Computed values

crystal	space group	system	method	remark	effective mass of electrons [mₑ]	measured
ScTaO4	Cmmm, orthorhombic	-	WC	doubtful	0.82	-
β-PbF2	-	external pressure of 2.5 GPa	DFT-LDA	-	0.67	-
Ge2BiSb3S8	Cm	-	GLLB-SC	-	0.36	-
15R-SiC	R3m	+1% uniaxial strain along [0001], other dimensions held	GFN1-xTB (tight binding)	-	0.56	unstrained SiC (15R, R3m): electron mass = 1 m_e
GaS	P63mc, hexagonal	-	PBE+D3(BJ)	-	0.49	-
WMoSTe3	P3m1	+2% uniaxial strain along [11-20]	rev-vdW-DF2	-	0.57	-
Si5GeN8	Cc, monoclinic	+2% isotropic strain within the (001) plane	GFN1-xTB (tight binding)	-	1.06	-
Pb2MgS2Se	P3m1, trigonal	-	DFT (PBEsol)	-	0.26	-
Mg2PI	R3m, rhombohedral	-	PBE+D3(BJ)	-	0.19	-
Pb3ZrHf2O9	Cmmm	-	mBJ	doubtful	0.37	-
ScInSe2Te	R3m	-	r2SCAN+rVV10	-	0.43	-
BaPbTi2O6	Pmm2	-0.8% biaxial strain in the (010) plane	DFT (PBE)	doubtful: it relaxed to a cell whose proportions differ from the given one's by over 8%	0.83	-
CdSnO2	P4/nmm, tetragonal	external pressure of 2 GPa	rVV10	-	0.61	-
monoclinic HfO2	P21/c, monoclinic	-0.5% isotropic strain within the (010) plane	DFT-LDA	-	1.20	-
LiAlSe2	Pna21, orthorhombic	-	DFT (PBEsol)	-	0.25	-
WCrO6	P21/m	+2% biaxial strain in the (001) plane	rev-vdW-DF2	-	1.39	-
rhombohedral BaTiO3	-	+0.8% isotropic strain within the (10-10) plane	WC	-	0.81	unstrained BaTiO3 (phase not stated): electron mass = 10 m_e (smallest effective mass, slightly oxygen-deficient)
RbTlSnF6	P3m1, trigonal	-	AM05	doubtful	1.32	-
Ba2SrHf3O9	Cmmm, orthorhombic	-	r2SCAN meta-GGA	-	0.49	-
α-Ge3N4	-	+3.6% axial strain in the [0001] direction	DFT (PBEsol)	-	0.24	-
monoclinic K2SnCl6	-	+2.4% isotropic strain within the (010) plane	TASK	-	1.16	-
Li5SbO5	C2/m, monoclinic	-	DFT (PBE)	-	0.55	-
PbHgTe2	P3m1, trigonal	-	r2SCAN+rVV10	-	0.29	-
Mg2Cd2CaZnO6	Cm	-	r2SCAN+D3(BJ)-ATM	-	0.29	-
GaB4N5	R3m, rhombohedral	-	r2SCAN+rVV10	-	0.49	-
Bi2InGaO6	P-6m2	at 3 GPa	WC	-	0.38	-
SnGeSi2O8	Imm2, orthorhombic	+2% isotropic strain within the (001) plane	DFT (PBEsol)	-	0.30	-
Ba2AgSb	Fm-3m, cubic	-	r2SCAN meta-GGA	-	0.18	-
Ga7BN8	Pm, monoclinic	-	GLLB-SC	-	0.23	-
Ba2PbZr3O9	P4/mmm, tetragonal	external pressure of 5 GPa	r2SCAN meta-GGA	doubtful	0.59	-
AgSbOS	P3m1, trigonal	-	r2SCAN meta-GGA	-	0.93	-
SbTeI	P21/c, monoclinic	-	PBE+D3(BJ)	-	0.18	-